Calculations on the etch step H2O2(g) → H2O (near the surface, with no covalent bond to it) + O (on its neighbour Ge and a further Si), with the surface's Ge-Si parted (the first reaction of H2O2 near the Si-Ge back bond of (*Ge)(*Si)(*SiH)SiH; Ge in place of one of the site's Si neighbours) on Si(100)-(2×1), with one H on each dimer atom (1.18 nm² cell) with r2SCAN+rVV10 yield a zero-point correction to the activation barrier (from the adsorbed state) of -0.05 eV, a zero-point correction to the transition-state energy (relative to the separated reactants) of -0.02 eV, a zero-point correction to the adsorption energy before reaction of 0.03 eV and a zero-point correction to the reaction energy (from the separated reactants to the product) of 0.04 eV.
With r2SCAN+rVV10, we obtain for the reaction O-H* + (O)2MoCl3* → (O)3MoCl2* + HCl (later ligand exchange; following O-H* + MoCl5 → O-MoCl4* + HCl and then O-H* + O-MoCl4* → (O)2MoCl3* + HCl; the grafted Mo is bonded to two O of the surface) on amorphous SiO2 with a surface OH concentration of 4.1 per nm² (slab model with a 1.45 nm² lateral cell) (remark: one patch of a glass that a learned potential made) a zero-point correction to the activation barrier of -0.11 eV and a zero-point correction to the reaction energy (to the separated products) of -0.14 eV.
With r2SCAN+rVV10, we obtain for the etch step (*Ge)(*GeCl)(*Si)SiCl + Cl2(g) → (*Ge)(*Si)SiCl2 + *GeCl2 (Cl2 breaking the Si-Ge dimer bond) on Si0.5Ge0.5(100)-(2×1) with one Cl per dimer atom (periodic surface cell, 1.22 nm² in area) (remark: one random arrangement of the alloy) a zero-point correction to the activation barrier (from the adsorbed state) of -0.01 eV, a zero-point correction to the transition-state energy (relative to the separated reactants) of 0.00 eV, a zero-point correction to the adsorption energy before reaction of 0.01 eV and a zero-point correction to the reaction energy (from the separated reactants to the product) of 0.04 eV.